r²SCAN predicts that Cu5PPd6 in #71 has a Re(ε) at 633 nm of -8.4 and an imaginary dielectric function ε2(633 nm) of 18.